Calculated properties

Within LAK, TaNbC (Pmc21) (remark: doubtful: it includes the strain energy of another functional's geometry) is found to have an excess enthalpy over a mechanical mixture of Pnma Nb2C and Pnma Ta2C of 0.308 meV atom⁻¹.